First-principles data

At the DFT (r2SCAN) level, CaLuS₂ [P4/mmm, No. 123] shows a volume per atom of 20.8 Å³/atom. At the LAK level, ordered Zr₂.₅Ti₀.₅Sn [I4/mmm, No. 139] shows a near-Fermi-level density of states (DOS, window half-width ≈ 0.2 eV) of 1.056 states/eV per atom. According to DFT (r2SCAN), CdZn₂Te₃ [P31m, No. 157] has a harmonic mean of the directional hole effective masses of 0.267 m_e. According to DFT (LDA), SrPb₂Bi [P4/mmm, No. 123] (biaxially strained by -1.6% in the (110) plane) has a volume per atom of 28.9 Å³/atom. According to DFT-PBEsol, Sc₂ZrGa [Pmm2, No. 25] has a lowest optical-branch frequency at the BZ center (negative for an imaginary mode) of 101.2 cm^-1. According to DFT (r2SCAN), Sc6TeS12 [R-3] has a volume per atom of 20.9 Å³/atom. According to DFT (r2SCAN), CaCu2P2 [P-3m1] has a phonon-limited basal-plane resistivity at 300 K of 19.16 μΩ cm, a phonon-limited electrical resistivity ρc at 300 K of 52.08 μΩ cm, a λe-ph of 0.465 and an average distance an electron travels between collisions at 300 K of 5.660 nm. According to DFT-PBEsol, Bi₂CrAlO₆ [R3, No. 146] has a volume per atom of 11.3 Å³/atom. At the DFT (r2SCAN) level, InAl₂PAs₂ [Imm2, No. 44] (under 2 GPa pressure) shows a lowest optical-branch frequency at the BZ center (negative for an imaginary mode) of 79.07 cm^-1, a κl,avg (300 K) of 28.98 W/(m·K) and an average lattice thermal conductivity of the isotopically pure crystal at 300 K of 29.04 W/(m·K). According to DFT (r2SCAN), Mn₂RhB₂ [Cmmm, No. 65] (+3% [010]/[001] shear strain) has a net spin moment of 1.33 Bohr magnetons per atom. According to hybrid DFT (HSE06), Al3BiSb2O6 [C2/m] has a computed electronic band gap of 0.00 eV. According to DFT (r2SCAN), RbSc2Br7 [Cmmm] has a density of 3.834 g/cm³, a mean nearest-neighbour distance of 2.811 angstrom, a unit cell dimension a of 8.616 angstrom, a length of lattice vector b of 13.97 angstrom, a unit cell dimension c of 5.288 angstrom and a mean radius of the first coordination shell around the bromine site of 2.985 angstrom. At the hybrid DFT (HSE06) level, phi-AgIn₂ (remark: without LO-TO splitting) shows a maximum zone-center phonon frequency (no LO-TO splitting) of 175 cm^-1. According to r2SCAN+D3(BJ), ordered Hf₀.₅Ti₀.₅Se₂ [P2/m, No. 10] (under 1 GPa pressure) has a volume per atom of 22.9 Å³/atom. At the DFT (LDA) level, Cu3TaS3Te [R3m] shows a Debye characteristic temperature from elastic data of 273.4 K. At the DFT-PBEsol level, InBN₂ [P-4m2, No. 115] shows a K0 of 220 GPa. According to DFT-PBEsol, TiGe₂O₆ [P-31m, No. 162] (remark: without LO-TO splitting) has a maximum zone-center phonon frequency (no LO-TO splitting) of 743 cm^-1. According to DFT-PBEsol, ordered Sn₀.₄Si₀.₄Ge₀.₂ [R3m, No. 160] (under uniaxial strain of -2.4% in the [0001] direction) (remark: without LO-TO splitting) has a maximum zone-center phonon frequency (no LO-TO splitting) of 398 cm^-1. According to DFT-PBEsol, ordered Ga₀.₆₂₅Al₀.₃₇₅P [R3m, No. 160] has an isotropically averaged refractive index n(λ → ∞) of 3.117. According to hybrid DFT (HSE06), ZnIn2S2TeSe [P1] (remark: doubtful: it includes the strain energy of another functional's geometry) has a ΔH_mix relative to ZnIn₂S₂Se₂ (P1) and ZnIn₂S₂Te₂ (P1) of 2.497 meV/atom. At the DFT (LDA) level, CuBS₂ [P2₁, No. 4] shows a formation energy of -0.41 eV atom⁻¹. At the HSEsol level, NaSrCdBi [F-43m, No. 216] (remark: doubtful: the gap is so narrow that the bands may be crossed or inverted) shows a computed electronic band gap of 0.12 eV. At the DFT-PBEsol level, Zn₂BiSbO₆ [R-3, No. 148] shows a formation energy of -1.44 eV atom⁻¹. At the BEEF-vdW level, TiPd₃Au₂ [Cmmm, No. 65] shows a formation energy of -0.40 eV atom⁻¹. At the DFT (LDA) level, Ag2Sb [Fm-3m] (remark: without LO-TO splitting) shows a maximum zone-center phonon frequency (no LO-TO splitting) of 158 cm^-1. According to DFT-PBEsol, BaPdSi₃ [I4mm, No. 107] has a phonon-limited basal-plane resistivity at 300 K of 17.47 μΩ cm, a phonon-limited electrical resistivity ρc at 300 K of 36.78 μΩ cm, a λe-ph of 0.471 and an average distance an electron travels between collisions at 300 K of 7.668 nm. According to vdW-DF3-opt1, KInSe2 [P-3m1] has a harmonic mean of the directional hole effective masses of 0.584 m_e, a Voigt–Reuss–Hill shear modulus of 22.55 GPa, an aggregate Young's modulus Y (VRH) of 57.22 GPa, an elastic stiffness c11 of 76.60 GPa and an elastic stiffness c12 of 29.72 GPa. At the DFT (r2SCAN) level, Au₄SnSb [C2/m, No. 12] shows a lowest optical-branch frequency at the BZ center (negative for an imaginary mode) of 14.22 cm^-1. According to DFT (r2SCAN), CaTiSb2 [R3m] has a formation energy of -0.76 eV atom⁻¹. At the HSE06+D3(BJ) level, PoTeSe₄ [P2/m, No. 10] (+3.6% [100]/[010] shear strain) shows a computed electronic band gap of 0.58 eV. At the DFT (r2SCAN) level, TaRe₃ [P2/m, No. 10] shows a near-Fermi-level density of states (DOS, window half-width ≈ 0.2 eV) of 0.803 states/eV per atom, a Fermi velocity averaged over the Fermi surface of 5.598 10⁵ m/s, a direction-averaged ωp of 7.757 eV and a direction-averaged ρλ of 5.699 10⁻¹⁶ Ω m². According to WC, ScInAuAl [Pmmm] has a near-Fermi-level density of states (DOS, window half-width ≈ 0.2 eV) of 0.449 states/eV per atom.